Computed values

The initial uptake of TiCl4 after the inhibitor bis(dimethylamino)dimethylsilane (100 Pa; a layer with a one-molecule gap in each cell wherever it stays) on clean TiN(100) vs. a-SiO₂ with 4.1 OH/nm² (precursor partial pressure 10 Pa) was studied in transition-state theory on rev-vdW-DF2//r2SCAN+rVV10 (no better than guessing on published processes) (remark: this method missed its lab check on sticking probabilities; first steps on ideal surfaces, not a film's selectivity; one patch of a glass that a learned potential made; the slab has a lower form; this approach missed its lab check on selectivity; uptake on SiO2 may be too high; uptake on TiN(100) may be too high), where its log₁₀ of the uptake-rate ratio of TiN(100) to SiO₂ at 150 °C equals 6.0 and its log₁₀ of the uptake-rate ratio of TiN(100) to SiO₂ at 250 °C equals 5.6.